Computed values

formula	symmetry	system	theory	remark	result
AlTi2N	P63/mmc, No. 194	migration of the F interstitial, in the (001) plane, along the fastest direction, HF and H2 at 1 bar each, hypothetical dilute solid solution with no compound phases	r²SCAN + harmonic transition-state theory	not checked against measurements; one saddle of the network is mostly a move of host atoms, with an assumed prefactor	log₁₀ of the permeability Φ (atoms m⁻¹ s⁻¹) at 100 °C 0.4; log₁₀ of the permeability Φ (atoms m⁻¹ s⁻¹) at 400 °C 8.2; log₁₀ of the permeability Φ (atoms m⁻¹ s⁻¹) at 800 °C 11.9
Ti2N (dititanium nitride)	P42/mnm, No. 136	migration of the P interstitial, in its stable configuration P displaces N and occupies its site, along [001], where diffusion is fastest, PH3 and H2 partial pressures of 1 bar each, dilute limit assumed, compound formation neglected	r²SCAN+rVV10 + harmonic transition-state theory on rescaled r²SCAN geometries and vibrations	not checked against measurements; the lowest interstitial has a host atom off its site, which may take a high barrier to reach; in the undisturbed crystal it would dissolve less, bind to vacancies more strongly and perhaps move faster; one saddle of the network is mostly a move of host atoms, with an assumed prefactor; a lower path may have been missed; reaching this path from the most stable site may cost more	log₁₀ of the permeability Φ (atoms m⁻¹ s⁻¹) at 100 °C 7.7; log₁₀ of the permeability Φ (atoms m⁻¹ s⁻¹) at 400 °C 14.0
Ti (titanium)	P63/mmc, No. 194	migration of the Cl interstitial, along the fastest axis, which lies in the (001) plane, Cl2 pressure of 1 bar, dilute-solution approximation, ignoring compound phases	PBEsol + harmonic transition-state theory on rescaled r²SCAN geometries and vibrations	not checked against measurements; beyond the dilute limit, so only a formal value	log₁₀ of the permeability Φ (atoms m⁻¹ s⁻¹) at 100 °C 12.2; log₁₀ of the permeability Φ (atoms m⁻¹ s⁻¹) at 400 °C 14.5; log₁₀ of the permeability Φ (atoms m⁻¹ s⁻¹) at 800 °C 15.7
Pt (platinum)	Fm-3m, No. 225	migration of the I interstitial, I displaces a lattice Pt atom and takes its site en route, I2 pressure of 1 bar, dilute-solution approximation, compound formation neglected	r²SCAN + harmonic transition-state theory	not checked against measurements; run without spin, though r2SCAN would give the crystal moments; the small cell strains the interstitial, raising its energy; the small cell strains the saddle, raising its energy; one saddle of the network is mostly a move of host atoms, with an assumed prefactor	log₁₀ of the permeability Φ (atoms m⁻¹ s⁻¹) at 100 °C -89.4; log₁₀ of the permeability Φ (atoms m⁻¹ s⁻¹) at 400 °C -41.4; log₁₀ of the permeability Φ (atoms m⁻¹ s⁻¹) at 800 °C -19.1
MoN (molybdenum mononitride)	Pnma, No. 62	migration of the S interstitial, parallel to [010], the direction of highest diffusivity, in S2 gas at 1 bar, treated as a dilute solid solution with no compound phases, at equilibrium S replaces one N and pushes it off its site	RPBE + harmonic transition-state theory on rescaled r²SCAN geometries and vibrations	not checked against measurements; the defect's cell may have distorted, which slightly raises its energy; the small cell strains the interstitial, raising its energy; the barrier along one axis is at rougher settings; a lower path may have been missed	log₁₀ of the permeability Φ (atoms m⁻¹ s⁻¹) at 100 °C -91.0; log₁₀ of the permeability Φ (atoms m⁻¹ s⁻¹) at 400 °C -42.9; log₁₀ of the permeability Φ (atoms m⁻¹ s⁻¹) at 800 °C -20.6
TaSi2	P6222	Cl migration by the interstitial mechanism, in the fastest direction, within the (001) plane, under 1 bar each of HCl and H2, as if the solution stayed dilute and no compound formed	RPBE + harmonic transition-state theory on rescaled r²SCAN geometries and vibrations	not checked against measurements; one saddle of the network is mostly a move of host atoms, with an assumed prefactor	log₁₀ of the permeability Φ (atoms m⁻¹ s⁻¹) at 100 °C -96.6; log₁₀ of the permeability Φ (atoms m⁻¹ s⁻¹) at 400 °C -45.9; log₁₀ of the permeability Φ (atoms m⁻¹ s⁻¹) at 800 °C -22.3
Ti2CN	I41/amd, No. 141	migration of the Cl interstitial, in its stable configuration Cl displaces C and occupies its site, along [001], where diffusion is fastest, HCl and H2 partial pressures of 1 bar each, dilute limit assumed, compound formation neglected	PBEsol + harmonic transition-state theory on rescaled r²SCAN geometries and vibrations	not checked against measurements; the lowest interstitial has a host atom off its site, which may take a high barrier to reach; in the undisturbed crystal it would dissolve less, bind to vacancies much more strongly and perhaps move faster; the small cell strains the interstitial, raising its energy; the small cell strains the saddle, raising its energy; a lower path may have been missed; reaching this path from the most stable site may cost more	log₁₀ of the permeability Φ (atoms m⁻¹ s⁻¹) at 100 °C -139.6; log₁₀ of the permeability Φ (atoms m⁻¹ s⁻¹) at 400 °C -69.9; log₁₀ of the permeability Φ (atoms m⁻¹ s⁻¹) at 800 °C -37.5
TaN (tantalum nitride)	P-6m2, No. 187	migration of the Cl interstitial, in its stable configuration Cl displaces N and occupies its site, along [001], where diffusion is fastest, HCl and H2 partial pressures of 1 bar each, dilute limit assumed, compound formation neglected	RPBE + harmonic transition-state theory on rescaled r²SCAN geometries and vibrations	not checked against measurements; the small cell strains the interstitial, raising its energy; the small cell strains the saddle, raising its energy; a lower path may have been missed; reaching this path from the most stable site may cost more	log₁₀ of the permeability Φ (atoms m⁻¹ s⁻¹) at 100 °C -167.6; log₁₀ of the permeability Φ (atoms m⁻¹ s⁻¹) at 400 °C -85.4; log₁₀ of the permeability Φ (atoms m⁻¹ s⁻¹) at 800 °C -47.1
HfN (hafnium nitride)	Fm-3m, No. 225	migration of the He interstitial, exposed to helium at 1 bar, assuming the solute remains dilute and no compound precipitates	PBEsol + harmonic transition-state theory on rescaled r²SCAN geometries and vibrations	not checked against measurements	log₁₀ of the permeability Φ (atoms m⁻¹ s⁻¹) at 100 °C -57.7; log₁₀ of the permeability Φ (atoms m⁻¹ s⁻¹) at 400 °C -24.8; log₁₀ of the permeability Φ (atoms m⁻¹ s⁻¹) at 800 °C -9.6
TiSi2	Cmcm	P migration by the interstitial mechanism, at rest P takes a site of Si and pushes that atom out, in the fastest direction, along [001], under 1 bar each of PH3 and H2, as if the solution stayed dilute and no compound formed	PBEsol + harmonic transition-state theory on rescaled r²SCAN geometries and vibrations	not checked against measurements; the lowest interstitial has a host atom off its site, which may take a high barrier to reach; in the undisturbed crystal it would dissolve less, bind to vacancies more strongly and perhaps move faster; one saddle of the network is mostly a move of host atoms, with an assumed prefactor; a lower path may have been missed; reaching this path from the most stable site may cost more	log₁₀ of the permeability Φ (atoms m⁻¹ s⁻¹) at 100 °C -44.8; log₁₀ of the permeability Φ (atoms m⁻¹ s⁻¹) at 400 °C -14.8; log₁₀ of the permeability Φ (atoms m⁻¹ s⁻¹) at 800 °C -0.8
CoSi (cobalt monosilicide)	P213, No. 198	migration of the H interstitial, tunneling neglected, 1 bar H2, assuming a dilute solution and no compound formation	r²SCAN + harmonic transition-state theory	not checked against measurements; one hop wasn't confirmed by a DFT saddle, so a barrier may be higher	log₁₀ of the permeability Φ (atoms m⁻¹ s⁻¹) at 100 °C -6.2; log₁₀ of the permeability Φ (atoms m⁻¹ s⁻¹) at 400 °C 5.2; log₁₀ of the permeability Φ (atoms m⁻¹ s⁻¹) at 800 °C 10.5
Ti5Si3 (pentatitanium trisilicide)	P63/mcm, No. 193	migration of the He interstitial, fast axis [001], p(He) = 1 bar, dilute-limit approximation, compound formation neglected	PBEsol + harmonic transition-state theory on rescaled r²SCAN geometries and vibrations	not checked against measurements	log₁₀ of the permeability Φ (atoms m⁻¹ s⁻¹) at 100 °C -17.0; log₁₀ of the permeability Φ (atoms m⁻¹ s⁻¹) at 400 °C -1.8; log₁₀ of the permeability Φ (atoms m⁻¹ s⁻¹) at 800 °C 5.4
Nb2N	P-31m	O migration by the interstitial mechanism, in the fastest direction, within the (001) plane, under 1 bar each of H2O and H2, as if the solution stayed dilute and no compound formed	PBEsol + harmonic transition-state theory on rescaled r²SCAN geometries and vibrations	not checked against measurements; beyond the dilute limit, so only a formal value	log₁₀ of the permeability Φ (atoms m⁻¹ s⁻¹) at 100 °C -3.2; log₁₀ of the permeability Φ (atoms m⁻¹ s⁻¹) at 400 °C 7.2; log₁₀ of the permeability Φ (atoms m⁻¹ s⁻¹) at 800 °C 12.2
NbB2 (niobium diboride)	P6/mmm, No. 191	migration of the F interstitial, along the fastest axis, which lies in the (001) plane, F2 pressure of 1 bar, dilute-solution approximation, ignoring compound phases	r²SCAN + harmonic transition-state theory	not checked against measurements; the real crystal is probably full of vacancies, unlike this ideal one	log₁₀ of the permeability Φ (atoms m⁻¹ s⁻¹) at 100 °C -33.0; log₁₀ of the permeability Φ (atoms m⁻¹ s⁻¹) at 400 °C -10.5; log₁₀ of the permeability Φ (atoms m⁻¹ s⁻¹) at 800 °C 0.0
AlTi2C	P63/mmc, No. 194	migration of the N interstitial, in the (001) plane, along the fastest direction, NH3 and H2 at 1 bar each, hypothetical dilute solid solution with no compound phases	r²SCAN + harmonic transition-state theory	not checked against measurements; reaching this path from the most stable site may cost more; beyond the dilute limit, so only a formal value	log₁₀ of the permeability Φ (atoms m⁻¹ s⁻¹) at 100 °C 15.4; log₁₀ of the permeability Φ (atoms m⁻¹ s⁻¹) at 400 °C 19.2; log₁₀ of the permeability Φ (atoms m⁻¹ s⁻¹) at 800 °C 21.2
HfC (hafnium carbide)	Fm-3m, No. 225	migration of the Cl interstitial, lowest-energy state has Cl occupying a C site with that C displaced, partial pressures of HCl and H2 both 1 bar, assuming dilute solution and no compound	r²SCAN + harmonic transition-state theory	not checked against measurements; a lower path may have been missed	log₁₀ of the permeability Φ (atoms m⁻¹ s⁻¹) at 100 °C -125.9; log₁₀ of the permeability Φ (atoms m⁻¹ s⁻¹) at 400 °C -62.3; log₁₀ of the permeability Φ (atoms m⁻¹ s⁻¹) at 800 °C -32.7
Pd	Fm-3m	Br migration by the interstitial mechanism, under 1 bar each of HBr and H2, as if the solution stayed dilute and no compound formed	RPBE + harmonic transition-state theory on rescaled r²SCAN geometries and vibrations	not checked against measurements; run without spin, though r2SCAN would give the crystal moments; the small cell strains the interstitial, raising its energy; the small cell strains the saddle, raising its energy; the barrier differs much at the rougher settings that chose the path	log₁₀ of the permeability Φ (atoms m⁻¹ s⁻¹) at 100 °C -49.1; log₁₀ of the permeability Φ (atoms m⁻¹ s⁻¹) at 400 °C -19.4; log₁₀ of the permeability Φ (atoms m⁻¹ s⁻¹) at 800 °C -5.6
RhAl (rhodium aluminide)	Pm-3m, No. 221	migration of the I interstitial, I2 pressure of 1 bar, dilute limit assumed, compound phases excluded	PBEsol + harmonic transition-state theory on rescaled r²SCAN geometries and vibrations	not checked against measurements; the small cell strains the interstitial, raising its energy; the small cell strains the saddle, raising its energy	log₁₀ of the permeability Φ (atoms m⁻¹ s⁻¹) at 100 °C -148.6; log₁₀ of the permeability Φ (atoms m⁻¹ s⁻¹) at 400 °C -74.7; log₁₀ of the permeability Φ (atoms m⁻¹ s⁻¹) at 800 °C -40.4
Ni (nickel)	Fm-3m, No. 225	migration of the Br interstitial, ferromagnetic phase, in Br2 at P = 1 bar, infinite-dilution behavior and no compound precipitation assumed	r²SCAN + harmonic transition-state theory on rescaled RPBE geometries and vibrations	not checked against measurements; the small cell strains the interstitial, raising its energy; the small cell strains the saddle, raising its energy; this functional tends to overestimate metals' moments	log₁₀ of the permeability Φ (atoms m⁻¹ s⁻¹) at 100 °C -82.1; log₁₀ of the permeability Φ (atoms m⁻¹ s⁻¹) at 400 °C -37.7; log₁₀ of the permeability Φ (atoms m⁻¹ s⁻¹) at 800 °C -17.1
MoSi2 (molybdenum disilicide)	I4/mmm, No. 139	migration of the H interstitial, tunnelling ignored, direction of most rapid transport, along the (001) planes, exposed to 1 bar of H2 gas, dilute limit assumed, formation of compounds disregarded	r²SCAN + harmonic transition-state theory	not checked against measurements	log₁₀ of the permeability Φ (atoms m⁻¹ s⁻¹) at 100 °C -2.8; log₁₀ of the permeability Φ (atoms m⁻¹ s⁻¹) at 400 °C 7.1; log₁₀ of the permeability Φ (atoms m⁻¹ s⁻¹) at 800 °C 11.7
W	Pm-3n	S migration by the interstitial mechanism, under 1 bar of S2, as if the solution stayed dilute and no compound formed	PBEsol + harmonic transition-state theory on rescaled r²SCAN geometries and vibrations	not checked against measurements	log₁₀ of the permeability Φ (atoms m⁻¹ s⁻¹) at 100 °C -32.3; log₁₀ of the permeability Φ (atoms m⁻¹ s⁻¹) at 400 °C -10.1; log₁₀ of the permeability Φ (atoms m⁻¹ s⁻¹) at 800 °C 0.2
TaC (tantalum carbide)	Fm-3m, No. 225	migration of the Ar interstitial, resting configuration: Ar substitutes for C and expels it, in Ar gas at 1 bar, ideal dilute solution without compound formation	RPBE + harmonic transition-state theory on rescaled r²SCAN geometries and vibrations	not checked against measurements; the small cell strains the interstitial, raising its energy; the small cell strains the saddle, raising its energy; a lower path may have been missed	log₁₀ of the permeability Φ (atoms m⁻¹ s⁻¹) at 100 °C -224.5; log₁₀ of the permeability Φ (atoms m⁻¹ s⁻¹) at 400 °C -117.7; log₁₀ of the permeability Φ (atoms m⁻¹ s⁻¹) at 800 °C -68.1
Co (cobalt)	Fm-3m, No. 225	migration of the S interstitial, ferromagnetic host, exposed to H2S and H2 at 1 bar each, treated as a dilute solid solution with no compound precipitation	RPBE + harmonic transition-state theory	not checked against measurements	log₁₀ of the permeability Φ (atoms m⁻¹ s⁻¹) at 100 °C -26.0; log₁₀ of the permeability Φ (atoms m⁻¹ s⁻¹) at 400 °C -5.3; log₁₀ of the permeability Φ (atoms m⁻¹ s⁻¹) at 800 °C 4.4
Al	Fm-3m	Ar migration by the interstitial mechanism, at rest Ar takes a site of Al and pushes that atom out, under 1 bar of Ar, as if the solution stayed dilute and no compound formed	PBEsol + harmonic transition-state theory on rescaled r²SCAN geometries and vibrations	not checked against measurements; the small cell strains the interstitial, raising its energy; the small cell strains the saddle, raising its energy; reaching this path from the most stable site may cost more	log₁₀ of the permeability Φ (atoms m⁻¹ s⁻¹) at 100 °C -91.1; log₁₀ of the permeability Φ (atoms m⁻¹ s⁻¹) at 400 °C -43.2; log₁₀ of the permeability Φ (atoms m⁻¹ s⁻¹) at 800 °C -21.0
Ta (tantalum)	P42/mnm, No. 136	migration of the S interstitial, fastest direction: [001], at 1 bar H2S and 1 bar H2, dilute limit, compound formation neglected	r²SCAN + harmonic transition-state theory	not checked against measurements; beyond the dilute limit, so only a formal value	log₁₀ of the permeability Φ (atoms m⁻¹ s⁻¹) at 100 °C 10.8; log₁₀ of the permeability Φ (atoms m⁻¹ s⁻¹) at 400 °C 14.5; log₁₀ of the permeability Φ (atoms m⁻¹ s⁻¹) at 800 °C 16.3
Mo2C (dimolybdenum carbide)	Pbcn, No. 60	migration of the F interstitial, fastest direction: [001], at 1 bar HF and 1 bar H2, dilute limit, compound formation neglected	PBEsol + harmonic transition-state theory on rescaled r²SCAN geometries and vibrations	not checked against measurements	log₁₀ of the permeability Φ (atoms m⁻¹ s⁻¹) at 100 °C -35.6; log₁₀ of the permeability Φ (atoms m⁻¹ s⁻¹) at 400 °C -12.1; log₁₀ of the permeability Φ (atoms m⁻¹ s⁻¹) at 800 °C -1.0